Computed values

| compound | case | method | remark | result |
|---|---|---|---|---|
| amorphous indium-zinc oxide (5:1 In:Zn) | Zn atom (bonded to 4 O; 3.84 Å from the defect) at an O vacancy holding one H (charge -1; as H on metal; the missing O was bonded to 4 In; nearest metals In at 1.9 Å, In at 2.0 Å, In at 2.3 Å, In at 2.9 Å and Zn at 3.7 Å) | DFT-r2SCAN | not checked against measurements; a learned potential made the glass; it may ionize in a larger cell; metals trap two of the electrons, and in HSE06 such forms are almost never as stable as charge +1; without the cell's charged background, about 0.2 eV higher per unit of positive charge; with the core hole its sign may differ | initial-state zinc 1s core-electron binding energy minus its mean value in the film without defects -0.39 eV; Zn 1s binding energy shift without final-state effects, relative to the same atom in the absence of the defect -0.28 eV |
| extra O atom at an interstitial site near the amorphous HfO2/amorphous Al2O3 interface | defect bonded to 2 Al and 1 Hf at q = 0 and to 2 Al and 1 Hf at q = -2, located in amorphous Al2O3 0.3 Å from interface 2 | TASK | one site in one model; a metastable level in HSE06; the same calculation in HSE06 missed its lab check | defect level (0/-1) above E_V of a-HfO2 1.54 eV |
| oxidative addition reaction IrH(CO)3 + CH3OH → IrH2(CH3O)(CO)3 in the gas phase | - | CCSD(T)//ωB97X-D3(BJ) | the same calculation in ωB97M-V missed its lab check on transition metals' reaction enthalpies | enthalpy change of the reaction at 298 K -2.0 kJ mol⁻¹ |
| the reaction CH2NH2* → CH2NH* + H* on Ni/Si-terminated NiSi(010) (axes b < a < c) | - | RPBE//rev-vdW-DF2 | - | forward activation barrier from the adsorbed reactant 0.99 eV |
| oxidation of the Ge–Si bond in the SiGe cluster model Ge(SiH3)2(OH)-SiH3 by H2O2 in aqueous solution | microsolvated by 3 additional H2O, etchant at 1 M, multistep oxidative route, not the lowest identified | ωB97M-V/SMD//B3LYP-D4 | this method missed its lab check; rough, as a constrained structure stands in for a saddle; ωB97M-V's barriers for Ge and SiGe are far above those from measured etch rates | overall free-energy barrier ΔG‡ (25 °C, largest climb from the reactants or any earlier minimum) 85.6 kJ mol⁻¹ |
| atomic F overlayer on the Si-terminated (10-12) facet of TaSi2 | F areal density 4.9 atoms nm⁻² | rev-vdW-DF2 | this method missed its lab check on pure metals | average adsorption energy per F atom relative to HF(g) − ½ H2(g), negative if exothermic -1.25 eV |
| the aqueous cleavage of the Sn-O bond of Sn(OH)3-OSn(OH)3 (a cluster model of SnO2) by HF | 6 further explicit waters, etchant at 1 mol/L, a path on which the metal first binds the new group | ωB97M-V/C-PCM//B3LYP-D4 | this method missed its lab check; the vibrations don't confirm a saddle; the metal has fewer neighbors than in many solids, so may react far more easily than its film; the metal may hold too few waters; ωB97M-V's barriers on metals are below measured ones; forms with a further bridge, which can be much lower, were left out | overall free-energy barrier ΔG‡ (25 °C, largest climb from the reactants or any earlier minimum) 59.6 kJ mol⁻¹; per-bond log10 TST rate (rate in s⁻¹) for 1 M etchant at T = 25 °C 2.4 |
| hydrolytic Si–N scission mediated by aqueous H3PO4 in a Si(NHSiH3)2F-NHSiH3 cluster representing silicon nitride | extra explicit waters: 3, etchant: 1 M, mechanism: associative | r²SCAN-D4/SMD//B3LYP-D4 | this method missed its lab check | G(TS2) − G(separated reactants) for H transfer at 25 °C 26.2 kJ mol⁻¹; free energy of intermediate 2 (an adduct) with respect to the isolated reactants at 25 °C 5.3 kJ mol⁻¹ |